Calculations on a 2D form of In2ClBr (under an in-plane biaxial strain of +2%) with DFT (PBE) yield an electron effective mass of 0.34 m₀.